Within DFT-PBEsol, orthorhombic ordered Mg0.5Zn0.5O (space group #59) is found to have a static dielectric constant κ of 16.0.
Within DFT-PBE, rhombohedral Be3SSe3Zn (space group #160) is found to have a static dielectric constant κ of 8.5.
When O2Si (P41212) is measured, the static permittivity is 3.81 (cristobalite, ceramic, microwave frequency). Within DFT-PBEsol, low cristobalite (O2Si) is found to have a static dielectric constant κ of 4.0.
wurtzite CSn (space group #186) was studied in DFT-PBE (remark: doubtful), where its static dielectric constant κ equals 14.2.
tetragonal Ca2N2Zn (space group #139) (+2.4% [110] uniaxial strain) was studied in DFT-PBE (remark: doubtful), where its static dielectric constant κ equals 17.5.
When unstrained MgO (cubic, Fm-3m) is measured, the static permittivity is 10. Within DFT-r2SCAN, MgO (space group Fm-3m) (-1.5% biaxial strain in the (111) plane) is found to have a static dielectric constant κ of 9.1.
Experimentally, ZrO2 (P42/nmc) has a static permittivity of 26 (tetragonal, ceramic, 298 K, at 100 kHz). Within DFT-PBE, ZrO2 (space group P42/nmc) is found to have a static dielectric constant κ of 92.2.
hexagonal AgH (space group #186) was studied in DFT-PBEsol, where its static dielectric constant κ equals 12.4.
Within DFT-PBEsol, rhombohedral ordered Sc0.5In0.5N (space group #166) is found to have a static dielectric constant κ of 42.6.
Within DFT-PBEsol, rhombohedral BeS2Zn (space group #160) (+1% biaxial strain parallel to (0001)) is found to have a static dielectric constant κ of 8.4.
Be2C (space group Fm-3m) (+1.5% uniaxial strain along [110]) was studied in DFT-PBEsol, where its static dielectric constant κ equals 14.8.
orthorhombic ordered Si0.5Ge0.5O2 (space group #65) was studied in DFT-PBEsol, where its static dielectric constant κ equals 12.2.
orthorhombic BaHfO6SrTi (space group #25) was studied in DFT (LDA), where its static dielectric constant κ equals 57.7.
Within DFT-PBEsol, TiSi2C3 (space group Cmc21) (remark: doubtful) is found to have a static dielectric constant κ of 19.3.
Experiment gives unstrained O3PbTi (P4mm) a static permittivity of 200 (ceramic, approximate). tetragonal O3PbTi (+3.6% biaxial (100) strain at constant perpendicular cell length) was studied in DFT-PBEsol, where its static dielectric constant κ equals 96.0.
Within DFT-PBEsol, orthorhombic AlO4Ta (space group #65) is found to have a static dielectric constant κ of 39.8.
Within DFT-PBEsol, tetragonal Al2InN4Sc (space group #82) (+1.2% [001] uniaxial strain) is found to have a static dielectric constant κ of 10.9.
Al3P2As (space group P3m1) (-2.4% biaxial strain in the (0001) plane) was studied in DFT-PBEsol, where its static dielectric constant κ equals 10.7.
When TiO2 (phase not stated) is measured, the static permittivity is 100 (same at 1 MHz). TiO2 (space group P6222) was studied in DFT-PBEsol, where its static dielectric constant κ equals 8.2.
TiNiSi (space group F-43m) (+1.6% uniaxial strain along [111]) was studied in DFT-PBE (remark: doubtful), where its static dielectric constant κ equals 28.4.
Experimentally, BrNa (Fm-3m) has a static permittivity of 5.99 (NaCl structure). rock-salt BrNa (space group #225) was studied in DFT-PBEsol, where its static dielectric constant κ equals 6.5.
As measured, CSi (P63mc) has a static permittivity of 9.7 (4H, 300 K). 4H-CSi (space group #186) was studied in DFT-PBEsol, where its static dielectric constant κ equals 10.5.
Within DFT-PBE, trigonal LaLu2O6Y (space group #164) is found to have a static dielectric constant κ of 24.4.
Experiment gives SZn (sphalerite, F-43m) a static permittivity of 8.32 (single crystal, clamped (constant strain)). Within DFT-PBE, 8H-SZn (space group #186) (+4.5% strain along [0001], no Poisson relaxation) is found to have a static dielectric constant κ of 10.1.